DFT results

With r2SCAN on HSE06 geometries, we obtain for Ti-site vanadium in rutile titania (charge -1, spin 1, about D2h symmetry, nucleus: Ti with 6 O at 1.93 to 2.00 Å, 3.57 Å from the atom with the most spin, mean of 4 alike) (remark: not checked against measurements) a ⁴⁷Ti quadrupolar coupling constant of -19.3 MHz.
With harmonic transition-state theory on optB88-vdW//rev-vdW-DF2, we obtain for the reaction Rh(CH2CHCH2)(CO)2* → Rh(CH2CHCH2)(CO)* + CO* on Si-terminated MnP-type RhSi(011) (axes b < a < c) precovered with 7.6 I per nm² (1.58 nm² cell) (remark: the same calculation in rev-vdW-DF2 missed its lab check on clean surfaces' barriers; an adsorbed state may be short-lived; may be too fast, as any rise to the separated fragments isn't counted) a 200 °C forward rate constant, log10(k/s⁻¹) of 2.1, a 300 °C forward rate constant, log10(k/s⁻¹) of 4.1 and a 400 °C forward rate constant, log10(k/s⁻¹) of 5.6.
With r2SCAN+rVV10, we obtain for one Kr atom in InGaZnO$_4$ in non-crystalline form (remark: not checked against measurements; a learned potential made the glass; in some cells a lower path may be missing, or the gas only turns or shifts at the saddle, or one of the path's saddles is unconfirmed, so the barrier may be too low, or the energy may include a settling of the glass) an energy barrier for diffusion along the easiest path through the glass (highest point minus lowest-energy site, median of 5 supercells) of 2.83 eV and a diffusion barrier height ΔE‡ + ΔZPE (highest point of the easiest path through the glass minus the lowest site, median of 5 cells) of 2.83 eV.
Calculations on the reaction Ti(N(CH3)2)2Cl2* → Ti(N(CH3)2)2Cl* + Cl* on Al-terminated Al3Ti(110) precovered with 17.1 H per nm² (1.4 nm² cell) with harmonic transition-state theory on RPBE//rev-vdW-DF2 (remark: the barrier may be far too high, as the path may not begin at the reactant's lowest pose; the layer rearranges into a higher form than its reference, and a lower one may exist; the search may have missed a lower arrangement of the layer; any barrier to entering the layer is left out; may be too fast, as any rise to the separated fragments isn't counted) yield a common logarithm of the reaction probability per surface collision from the gas phase at 300 °C, layer blocking not included of -12.0.
With PBEsol on r2SCAN geometries, we obtain for the recoil ejection of HfBr from the surface of hydroxylated monoclinic HfO2(-111), with 2.3 terminal OH and 2.3 bridging OH per nm², then modified (OH replaced by Br: 3.1 per nm²) (kick along the outward normal to the group HfBr as a whole with ligands that it shared with its neighbours, which has 5 Hf-O, 1 Hf-Br and 1 Br-Hf bonds to the surface and whose Hf lies 2.05 Å below the highest atom, 1.31 nm² cell at 0 K) (remark: not checked against measurements) an energy required to fully detach neutral HfBr without re-optimisation of either fragment of 20.80 eV.
Calculations on the etch step *W + *I → WI(g) (the W is an adatom, and takes I from the terrace) on W(110) with 0.9×10¹⁴ I/cm² on its terrace (lateral cell area of 1.13 nm²) with rev-vdW-DF2//r2SCAN+rVV10 (remark: not checked against measurements; the open-shell product is less sure) yield an E$_{rxn}$ to the isolated products of 7.84 eV and a desorption energy of the volatile product of 7.32 eV.
With ωB97M-V/SMD//B3LYP-D4, we obtain for the H$_3$PO$_4$-mediated splitting of the Zr–O bond in the ZrF$_3$-OSi(OH)$_3$ cluster model of zirconium silicate in aqueous media (3 additional explicit waters, etchant concentration 1 mol/L, via initial coordination of the entering group to the metal) (remark: this method missed its lab check; the metal has fewer neighbors than in many solids, so may react far more easily than its film; the metal may hold too few waters; ωB97M-V's barriers on metals are below measured ones; forms with a further bridge, which can be much lower, were left out) a Gibbs energy of activation at 25 °C taken as the largest increase from the reactants or any preceding minimum of 26.5 kJ/mol and a log10 of the reaction rate per bond in 1/s from the Eyring equation at 25 °C with 1 M etchant of 8.2.
With r2SCAN+rVV10 on r2SCAN geometries, we obtain for one extra W atom in porous carbon-doped silicon oxide (SiCOH) with two methyl groups for each three Si (net charge 0, mean of per-cell minimum-energy sites) (remark: not checked against measurements; the glass is a bond-switching model) a solution energy with respect to elemental bulk W of 5.26 eV and a dissolution energy with respect to a free W atom of -3.09 eV.
With DFT-HSE06, we obtain for an In vacancy near the interface of pseudomorphic In0.5Ga0.5As on InP(001) (2.2 Å into the In0.5Ga0.5As from interface 1, at a site bonded to 4 As) (remark: one site in one model; the defect moves or rebonds away from this site) a M$_{tot}$ (spin) for charge state 0 of 1 μ_B, a smallest As-As interatomic distance across the vacant site (charge state 0) of 2.50 Å and a max. Hirshfeld spin per atom (Ga, q = 0) of 0.34 μ_B.
Calculations on Re migration by the vacancy mechanism in Ti2AlC [P63/mmc] (on Al's site, paired with a vacancy of Al) with RPBE on r2SCAN geometries (remark: the same calculation in r2SCAN missed its lab check; diffusion in real samples may be far faster) yield an E$_a$ for diffusion, equilibrium c$_v$, vs. bulk Al of 3.32 eV.
Calculations on C-site Rh in cubic zirconium monocarbide [No. 225] (Δμ$_i$ ≤ 0 and vacancy E$_f$ ≥ 0 as the only bounds on the rich limits, no limits from other compounds) with PBEsol on r2SCAN geometries (remark: not checked against measurements) yield a solution energy of Rh under Zr-rich conditions, relative to bulk Rh of 3.46 eV and a solution energy of Rh under C-rich conditions, relative to bulk Rh of 4.42 eV.
With PBE0-D3(BJ)/SMD//B3LYP-D4 with no outer waters, we obtain for [MoO$_4$]²⁻(aq) + C$_6$H$_6$O(aq) ⇌ [MoO$_3$(C$_6$H$_5$O)(OH)]²⁻(aq) (ligand, in any protonation state: phenolate) (remark: not checked against measurements, and ωB97M-V/SMD's mean absolute error on binding constants is 9.3 log units) a log10(K$_{eq}$) at T = 25 °C of -8.3.
With LAK on r2SCAN geometries, we obtain for an In atom (bonded to 6 O; 3.70 Å from the defect) at an O vacancy (charge +2; the missing O was bonded to 3 Ga; nearest metals Ga at 1.9 Å, Ga at 1.9 Å, Ga at 2.0 Å, Ga at 3.5 Å and Ga at 3.6 Å) in amorphous InGaO_x (In/Ga = 1/5) (remark: such values missed their lab check, which had only other elements; a learned potential made the glass) a ¹¹⁵In C_Q of -158 MHz.
With r2SCAN+rVV10, we obtain for single Cs atom on free-standing ML 1T-TiS$_2$ with a top-bottom S vacancy pair at the shortest possible separation (at the relaxed adatom position) (remark: this method missed its lab check) a distance of the atom from the monolayer mid-plane of 3.23 Å.
Calculations on the elementary step Rh(acac)3* + O* → Rh(acac)2* + CH$_3$C(O)$_2$CHC(CH$_3$)O* (acac = acetylacetonate) on Rh(211) (acac: acetylacetonate) with rev-vdW-DF2 (remark: this method missed its lab check; only an estimate, as no saddle converged) yield an activation energy relative to the separately adsorbed reactants of 2.38 eV.
Calculations on transition state 2 of the aqueous-phase Hf(OH)$_3$-OHf(OH)$_3$ + HF reaction (Hf–O scission, cluster model of HfO$_2$) (1 further explicit water, etchant at 1 mol/L, a path on which the metal first binds the new group; at this point: H transfer) with ωB97M-V/SMD//B3LYP-D4 yield a Wiberg bond index (WBI) for the Hf-O bond to the departing group of 0.73, an IAO charge on the central Hf atom of 1.86 e and a q$_{IAO}$(leaving O) of -0.86 e.